| Compound | Space group | Theory | Volume [Å³/atom] |
|---|---|---|---|
| Ru2PtNiSi4 | Amm2, no. 38 | PET-OMat-S (machine-learned potential) | 13.3 |